{"compound": "K2TiRuO6", "space_group": "Amm2", "method": "HSE06", "remark": "doubtful: it includes the strain energy of another functional's geometry", "ΔEf [eV per atom]": -1.74}
{"compound": "Ga2AlSb3", "space_group": "C2221", "method": "AM05", "remark": "doubtful: it includes the strain energy of another functional's geometry", "ΔEf [eV per atom]": -0.12}
{"compound": "Ti2SiGe", "space_group": "Cmmm", "method": "LDA", "remark": "doubtful: it includes the strain energy of another functional's geometry", "ΔEf [eV per atom]": -0.57}
{"compound": "Ti2NbRuAl4", "space_group": "Pmmm", "method": "PBEsol", "ΔEf [eV per atom]": -0.43}